Crystal; Space group; Case; Functional; Result
Sr3Al3Ge2SbO14; P321; -; DFT-r2SCAN; "Sb-site Vzz -4.54 ×10²¹ V/m²; EFG asymmetry parameter η at the Sb site 0.00; magnitude of the Sb quadrupole coupling constant 59.6 MHz; highest NQR transition frequency for Sb 17.9 MHz"
HfZrP; Pnma; -; DFT-r2SCAN; "Hf 5d electron count per atom (filled states) 3.2; centre of gravity of the occupied Hf 5d states with respect to the Fermi energy -2.04 eV; Zr 4d electron count per atom (filled states) 3.1; centre of gravity of the occupied Zr 4d states with respect to the Fermi energy -1.90 eV; P 3p electron count per atom (filled states) 3.7; centre of gravity of the occupied P 3p states with respect to the Fermi energy -4.12 eV"
hexagonal LaYRh₄Sn₂; P-6m2; 119Sn nuclear gamma resonance (NGR) spectrum; DFT-r2SCAN; "isomer shift (IS) at the Sn site relative to CaSnO₃ or SnO₂ 1.62 mm/s; tin quadrupole splitting Δ -1.20 mm/s; Sn-site Vzz 14.5 ×10²¹ V/m²; EFG asymmetry parameter η at the Sn site 0.00"
hexagonal YRu; P6₃/mmc; -; DFT-r2SCAN; "average Bader charge of Y 1.59 e; average Bader charge of Ru -1.59 e"